{"formula": "Mg2NF", "sg": "I41/amd", "case": "(110) surface, 5.9 Å film", "xc": "HSE", "E_surf [J/m^2]": 2.08}
{"formula": "AlAuCaSr(010) slab", "sg": "Amm2, No. 38", "case": "6.5 Å thick film", "xc": "BLYP", "remark": "doubtful: it includes the strain energy of another functional's geometry", "E_surf [J/m^2]": 0.63}
{"formula": "Zn2MgSSe2(11-20) slab", "sg": "P3m1, No. 156", "case": "6.0 Å thick film", "xc": "GGA-PBEsol", "E_surf [J/m^2]": 0.46}
{"formula": "AuY5Se4(100) slab", "sg": "I4/m, No. 87", "case": "4.5 Å thick film", "xc": "GGA-PBEsol", "E_surf [J/m^2]": 1.00}
{"formula": "TiZr3O8(100) slab", "sg": "Cmmm, No. 65", "case": "10.1 Å thick film", "xc": "r2SCAN+D3(BJ)-ATM", "E_surf [J/m^2]": 1.29}
{"formula": "AlBa2(10-10) slab", "sg": "P-62m, No. 189", "case": "15.2 Å thick film", "xc": "r²SCAN", "E_surf [J/m^2]": 0.42}
{"formula": "Hf2Nb3C2N3", "sg": "C2/m", "case": "(100) surface, 13.8 Å film", "xc": "r²SCAN", "E_surf [J/m^2]": 3.70}
{"formula": "Mg2YPd4Al", "sg": "R-3m", "case": "(11-20) surface, 4.5 Å film", "xc": "r²SCAN", "E_surf [J/m^2]": 1.16}